compound & space group & theory & result \\
\hline
La3BN & Pnma & DFT-r2SCAN & max. atomic moment 0.15 Bohr magnetons; volume magnetization μ$_{0M}$ 0.10 T; magnitude of the spin polarization at the Fermi level 96 % \\
Sr3Cu3Mn2O4S3 & Pmm2 & DFT-r2SCAN & max. atomic moment 3.61 Bohr magnetons; volume magnetization μ$_{0M}$ 0.00 T; magnitude of the spin polarization at the Fermi level 18 %; energy advantage of parallel spin alignment over the best alternative arrangement -36 meV per magnetic atom \\